First-principles data

- cubic diamond (carbon), substitutional Hg impurity (Hg_C), charge -1, spin 1/2, about C3v symmetry, nucleus: C with 4 C at 1.54 to 1.57 Å, 4.7 Å from the atom with the most spin, mean of 3 alike: DFT-HSE06 isotropic ¹³C hyperfine coupling constant 7.75 MHz, b(¹³C) (where A∥ = a + 2b) 0.63 MHz, Voronoi spin population of the atom 0.006 electrons, atomic s spin population ρ_s (PAW sphere) 0.001 electrons, net p-electron spin within the atom's projector augmented-wave sphere 0.002 electrons
- zinc-blende silicon carbide, substitutional Fe on the Si site (Fe_Si), 3C polytype, charge +2, spin 1, about Td symmetry, nucleus: C with 1 Fe at 1.91 Å and 3 Si at 1.92 Å, 1.91 Å from the atom with the most spin, mean of 4 alike: DD-PBE0 on HSE06 geometries (remark: may be spin-contaminated) isotropic ¹³C hyperfine coupling constant -10.1 MHz, b(¹³C) (where A∥ = a + 2b) -4.23 MHz, Voronoi spin population of the atom -0.090 electrons
- o-hafnia in Pca21, no. 29, C-Sc pair (C_O–Sc_Hf), charge 0, spin 1/2, on the O site with 3 Hf at a mean 2.10 Å, about C1 symmetry, nucleus: C with 1 O at 1.42 Å, 1 Sc at 2.21 Å and 3 Hf at 2.21 to 2.75 Å, part of the defect and with the most spin: DD-PBE0 on HSE06 geometries (remark: this charge is never the stable one; the electron may be partly the host's own) isotropic ¹³C hyperfine coupling constant 36.1 MHz, b(¹³C) (where A∥ = a + 2b) 56.3 MHz, Voronoi spin population of the atom 0.615 electrons